When monoclinic P21/c ZrO2 with 6.25% cation-site In doping and 1.56% of O sites vacant for charge compensation (clamped to the polar phase's (001) plane at 0% biaxial strain, in its own lowest orientation, one quasi-random Zr30In2O63 cell) is calculated with r2SCAN+rVV10, the d_mean(Zr), bond length is 2.139 angstrom.